Calculations on a neutral lithium interstitial (Liᵢ) in LiBa₃Ru₂O₉ in P-3m1, no. 164 (30-site supercell) with r²SCAN yield an electronic density of states near the Fermi level (within about 0.4 eV) of 0.577 states/eV per atom.

With HSE06, we obtain for WMo₂Ge₃Si₃ in Cm, no. 8 an electronic density of states near the Fermi level (within about 0.4 eV) of 0.082 states/eV per atom.

With r2SCAN+D3(BJ), we obtain for ScZr₄Se₈ in R-3m, no. 166 an electronic density of states near the Fermi level (within about 0.4 eV) of 0.408 states/eV per atom.

With PBEsol, we obtain for Ag substituting for Pt in Pt2Sn3 in P63/mmc (25% Ag) an electronic density of states near the Fermi level (within about 0.4 eV) of 0.346 states/eV per atom.

Calculations on Sc3Au2Al3Zn in Cm with HSE06 yield an electronic density of states near the Fermi level (within about 0.4 eV) of 0.403 states/eV per atom.

Calculations on ScZrSi in P31m with LDA yield an electronic density of states near the Fermi level (within about 0.4 eV) of 1.107 states/eV per atom.

Calculations on ZrNiCuZn in F-43m, no. 216 with HSE06 yield an electronic density of states near the Fermi level (within about 0.4 eV) of 0.574 states/eV per atom.

With r²SCAN, we obtain for a zirconium substitutional on tantalum (ZrTa) (next to 3 Nb and 5 W) in Ta₃NbW₈ in P3m1, no. 156 (1 of 12 replaced) an electronic density of states near the Fermi level (within about 0.4 eV) of 0.511 states/eV per atom.

With r2SCAN+rVV10, we obtain for Sc₃RhIn₃Sn₂ in P31m, no. 157 an electronic density of states near the Fermi level (within about 0.4 eV) of 0.426 states/eV per atom.

With PBEsol, we obtain for a zinc substitutional on aluminum (ZnAl) in YAlGe in I4/mmm, no. 139 (1 of 10 replaced) an electronic density of states near the Fermi level (within about 0.4 eV) of 0.399 states/eV per atom.

Calculations on a ruthenium substitutional on iron (RuFe) (site 5 of 5) in Fe₅Co₇ in P3m1, no. 156 (dopant: Ru, 20%) with PBEsol (remark: doubtful) yield an electronic density of states near the Fermi level (within about 0.4 eV) of 1.337 states/eV per atom, an electron spin polarization in an energy window around E_F of -12.24 %, a total spin magnetic moment of the cell of 11.95 μB and a max. atomic spin moment m_s of 2.336 μB.

Calculations on Sc₄SbS₃ in P6₃/mmc, no. 194 with r2SCAN+rVV10 yield an electronic density of states near the Fermi level (within about 0.4 eV) of 0.467 states/eV per atom.

With PBEsol, we obtain for a neutral Pt vacancy in Pt2CuZn in P4/mmm (32-atom cell) an electronic density of states near the Fermi level (within about 0.4 eV) of 0.563 states/eV per atom.

With LDA, we obtain for a phosphorus substitutional on nitrogen (PN) in Zr₃InN₂ in P6₃/mmc, no. 194 (1 of 12 replaced) an electronic density of states near the Fermi level (within about 0.4 eV) of 0.471 states/eV per atom.

With LDA, we obtain for Sc₃Zr in Pmmn, no. 59 an electronic density of states near the Fermi level (within about 0.4 eV) of 1.575 states/eV per atom.

With vdW-DF-cx, we obtain for a lutetium substitutional on lanthanum (LuLa) in LiLaSn₂ in Cmcm, no. 63 (dopant: Lu, 12.5%) an electronic density of states near the Fermi level (within about 0.4 eV) of 0.314 states/eV per atom.